Simulation summary

formula, space group, case, theory, strain energy [meV per atom], stress along the uniaxial loading direction (positive for tension) [GPa]
Zn4SSe2Te, Pmm2, under uniaxial strain of -2% in the [100] direction, Stillinger-Weber (force field), 3.024, -2.018